When Fe$_{5}$BGe$_{2}$ [I4/mcm, tetragonal] ((100)-plane biaxial strain: +1%) is calculated with r2SCAN, the DOS near E$_{F}$ (about ±0.4 eV) is 0.624 states/eV per atom, the spin polarization near the Fermi level is -48.81 %, the largest local magnetic moment (spin contribution) is 2.520 μ_B, the strain energy per atom is 1.532 meV atom⁻¹ and the mean in-plane stress σ$_{∥}$ (positive = tensile) is 2.237 GPa.
When HfFeAl$_{5}$ [P4/mmm, tetragonal] is calculated with r2SCAN, the formation energy is -0.34 eV/atom.